| formula | symmetry | case | theory | theoretical energy gap between occupied and unoccupied states [eV] |
|---|---|---|---|---|
| NaGaGeO₄ | I4̄ | Fᵢ⁰, supercell size: 35 atoms | r2SCAN+D3(BJ) | 1.437 |